Computed values

According to r2SCAN+rVV10, single Ir atom on freestanding pristine monolayer 1T-SnS2 (at its final position after adsorption) has a total magnetic moment of 1 μ_B.

According to PBEsol on r2SCAN+rVV10 geometries, a vacuum-separated HfO2 (110) slab containing 10 cation layers and constructed from the monoclinic structure (space group P21/c) (no adsorbates) (remark: not checked against measurements) has a surface energy γ (mean of both faces) of 1.53 J m-2, a relative energy with the bulk monoclinic (P21/c) phase set to zero of 362.2 meV per cation and an abs(E_vac(top face) − E_vac(bottom face)) of 0.00 eV.